{"formula": "ordered Mg0.5Cd0.5Te", "sg": "Pm, monoclinic", "xc": "r2SCAN+rVV10", "dE_g/dP [meV/GPa]": 93.7, "calculated dE_g/d ln V [eV]": -2.12, "calculated slope of the minimum direct gap vs. ln(V/V_0) [eV]": -2.12, "bulk modulus [GPa]": 22.7}